Computed values

Formula  Symmetry  Theory  States at the Fermi level [per eV per atom]
PtCaAs  P-6m2  r²SCAN  0.52
Pt₃PdMg₄  R-3m  r²SCAN  0.37
Mo₂W₅V₅  C2/m  r²SCAN  0.61
Ga₈CoTb₂  P4/mmm  r²SCAN  0.32
Al₅Ag₃Ca₂  Ibam  r²SCAN  0.41
AlNb₂Hf  P2₁/m  r²SCAN  0.79
Pt₂Sr₂Sb  Immm  r2SCAN+rVV10  0.18
Zn₂Pt₂Pd₅  Cc  r²SCAN  1.00